Fe₂VS₃ (P2₁/m) was studied in r²SCAN+rVV10, where its mh* along b equals 1.0 m0, its valence-band hole effective mass at an angle of 4° to the reciprocal axis a* equals 2.6 m0 and its m* of holes at 4° from the c-axis equals 32 m0.
Within r²SCAN+U, KFeBP₂O₈(OH) (P2₁/c) is found to have a hole mass 17° off [101] of 5.0 m0, a mh* along b of 15 m0 and a hole mass 19° off [10−1] of 23 m0.
Within r²SCAN+U, CrNpMoO₆ (P-31c) is found to have an ab-plane hole mass of 3.7 m0 and a m*h,∥c of 2.1 m0.
Within r²SCAN+rVV10, Rb₂CdZnCl₆ (R-3) is found to have an ab-plane hole mass of 1.1 m0 and a m*h,∥c of 0.84 m0.